Computed values

formula; space group; theory; remark; formation energy per atom [eV per atom]
NiGe₄; P3₁21; SevenNet-l3i5 (machine-learned potential); -; -0.03
RhCo₂Ir₂Al₅; P4/mmm; TM; -; -0.84
Bi2MnAlO6; P4/mmm; WC; doubtful: it includes the strain energy of another functional's geometry; -1.66
GdAu₂Ge₂; I4/mmm; PBEsol; -; -0.55